{"compound": "In3Pd12Zr", "space_group": "#123", "method": "r2SCAN", "maximum ρλ over the transport axes [×10⁻¹⁶ Ω m²]": 33.9}
{"compound": "GeLa6S4", "space_group": "#63", "method": "r2SCAN+rVV10", "maximum ρλ over the transport axes [×10⁻¹⁶ Ω m²]": 47.7, "transport spin polarization Pt [%]": -21}
{"compound": "Au3Zr4", "space_group": "#139", "method": "r2SCAN", "maximum ρλ over the transport axes [×10⁻¹⁶ Ω m²]": 29.3}
{"compound": "Mg2Rh4InGe", "space_group": "P4/mmm", "method": "r2SCAN", "maximum ρλ over the transport axes [×10⁻¹⁶ Ω m²]": 24.8}